Computed values

SnLaC in P4/nmm, tetragonal; HSE06 hybrid DFT; density of states within about 0.2 eV of the Fermi level 0.481 states/eV per atom
La2GaNiO6 in R-3; HSE06 hybrid DFT (remark: doubtful: the run may have ended in a false, metastable or unconverged electronic or spin state); density of states within about 0.2 eV of the Fermi level 0.138 states/eV per atom; spin polarisation near the Fermi level 100 %
MoPd4 in I4/m; DFT-LDA; density of states within about 0.2 eV of the Fermi level 0.795 states/eV per atom
A15 PtV3 in Pm-3n, cubic, uniaxial strain ∥ [110]: -1.5%; WC; density of states within about 0.2 eV of the Fermi level 1.436 states/eV per atom
AuPtY2 in Amm2, orthorhombic, using the Y2PtCu cell parameters; HSE06 hybrid DFT; density of states within about 0.2 eV of the Fermi level 0.466 states/eV per atom; mean Fermi velocity 5.802 10⁵ m/s
Pd5Hf in Cmmm, orthorhombic; r2SCAN meta-GGA; density of states within about 0.2 eV of the Fermi level 0.344 states/eV per atom
Mo2Nb in Fmmm, orthorhombic; revTPSS; density of states within about 0.2 eV of the Fermi level 0.525 states/eV per atom; mean Fermi velocity 7.903 10⁵ m/s
AuSc2Ag in Fm-3m, cubic; r2SCAN meta-GGA; density of states within about 0.2 eV of the Fermi level 0.666 states/eV per atom; mean Fermi velocity 4.779 10⁵ m/s; Drude plasma energy (mean over directions) 4.782 eV; resistivity times mean free path, ρλ (mean over directions) 11.50 10⁻¹⁶ Ω m²
PdHf8 in I4/mmm, tetragonal, 3 GPa; BLYP; density of states within about 0.2 eV of the Fermi level 1.408 states/eV per atom
InGa2Zr in P4/mmm, tetragonal; MS-B86bl; density of states within about 0.2 eV of the Fermi level 0.442 states/eV per atom
TaCo2Si2 in I4/mmm, tetragonal; AM05; density of states within about 0.2 eV of the Fermi level 0.471 states/eV per atom
Y3SbS2 in Immm, orthorhombic; DFT (PBEsol); density of states within about 0.2 eV of the Fermi level 0.395 states/eV per atom; shear modulus (Hill average) 46.58 GPa; Young's modulus (Hill average) 118.2 GPa; Poisson's ratio (Hill average) 0.269; longitudinal speed of sound in a polycrystal 5.216 km/s; transverse speed of sound in a polycrystal 2.933 km/s
AgTiZr in I4mm, tetragonal, uniaxial strain ∥ [100]: +1%; r2SCAN+D3(BJ); density of states within about 0.2 eV of the Fermi level 0.572 states/eV per atom; mean Fermi velocity 3.621 10⁵ m/s; energy relative to the unstrained cell 0.633 meV/atom; uniaxial stress, positive in tension 1.084 GPa
SnGe5Si2 in Cmm2, orthorhombic, +4.5% isotropic strain within the (001) plane; DFT (PBEsol); density of states within about 0.2 eV of the Fermi level 0.056 states/eV per atom; energy relative to the unstrained cell 32.55 meV/atom; mean in-plane stress, positive in tension 4.584 GPa
Al2AuTi in P4/mmm, tetragonal; r2SCAN+rVV10; density of states within about 0.2 eV of the Fermi level 0.434 states/eV per atom; mean Fermi velocity 5.287 10⁵ m/s
ThCr2Si2-type SrCo2Si2 in I4/mmm; HSE06 hybrid DFT; density of states within about 0.2 eV of the Fermi level 0.203 states/eV per atom
L12 Ni3Pt, +2% isotropic strain within the (110) plane; HSE06 hybrid DFT (remark: doubtful: the cells may be in different spin or electronic states, so their differences needn't come from the stated change); density of states within about 0.2 eV of the Fermi level 0.351 states/eV per atom; spin polarisation near the Fermi level -60.87 %; largest spin moment on one atom 1.237 μB; energy relative to the unstrained cell -62.79 meV/atom; mean in-plane stress, positive in tension 5.219 GPa
HgRh2Nb in I4/mmm, tetragonal, +2% isotropic strain within the (001) plane; r2SCAN+SOC; density of states within about 0.2 eV of the Fermi level 0.405 states/eV per atom; mean Fermi velocity 5.302 10⁵ m/s; energy relative to the unstrained cell 8.136 meV/atom; mean in-plane stress, positive in tension 3.893 GPa
SnSi3 in Cmcm, -1% biaxial strain in the (001) plane; HSE06 hybrid DFT; density of states within about 0.2 eV of the Fermi level 0.053 states/eV per atom
η-Sn4Au in Ccce, orthorhombic; HSE12s; density of states within about 0.2 eV of the Fermi level 0.393 states/eV per atom
GaSc2 in I4/mmm, tetragonal; DFT (PBEsol); density of states within about 0.2 eV of the Fermi level 0.994 states/eV per atom; mean Fermi velocity 2.414 10⁵ m/s; shear modulus (Hill average) 46.40 GPa; Young's modulus (Hill average) 115.0 GPa; elastic constant C11 124.5 GPa; elastic constant C12 29.70 GPa
RuPt3 in I4/mmm; r2SCAN meta-GGA; density of states within about 0.2 eV of the Fermi level 1.253 states/eV per atom; mean Fermi velocity 3.771 10⁵ m/s; Drude plasma energy (mean over directions) 6.402 eV; Drude plasma energy (in the basal plane) 7.112 eV; Drude plasma energy (along c) 4.670 eV; resistivity times mean free path, ρλ (mean over directions) 5.958 10⁻¹⁶ Ω m²
cadmium germanium nitride in R-3m, rhombohedral; r2SCAN meta-GGA; density of states within about 0.2 eV of the Fermi level 0.141 states/eV per atom
TaNbMo2 in Pm; DFT-LDA; density of states within about 0.2 eV of the Fermi level 0.613 states/eV per atom; mean Fermi velocity 6.491 10⁵ m/s